Computed values

We ran BEEF-vdW on UAgSb<sub>2</sub> in P4/nmm, no. 129 and found that its net magnetic moment μ is 0.65 μ_B/atom. We ran PBEsol on LuVO<sub>3</sub> perovskite (at a pressure of 10 GPa) and found that its calculated VBM–CBM gap is 0.00 eV. We ran r²SCAN on ZnBeSeTe in P3m1, no. 156 and found that its V/N is 22.8 Å^3/atom. We ran PBEsol+D3(BJ) on CsICl6 in R-3 (-1.5% biaxial strain in the (0001) plane) and found that its harmonic average of the effective mass of holes over crystal directions is 1.489 m0, its strain energy is 1.794 meV atom⁻¹ and its average in-plane stress (tensile positive) is -0.750 GPa. We ran HSE06 on HfAl<sub>3</sub>C<sub>2</sub>N<sub>2</sub> in C2/m, no. 12 and found that its calculated VBM–CBM gap is 0.00 eV. We ran v2-sregTM on Sc<sub>2</sub>MnCuSn<sub>4</sub> in Amm2, no. 38 and found that its net magnetic moment μ is 0.29 μ_B/atom. When Ba<sub>2</sub>CaSe<sub>2</sub>F<sub>2</sub> in P-4m2, no. 115 is calculated with HSE06, the V/N is 27.0 Å^3/atom. When Rb2KAg3Sb2 in R-3m is calculated with B1WC, the calculated smallest direct gap is 2.090 eV.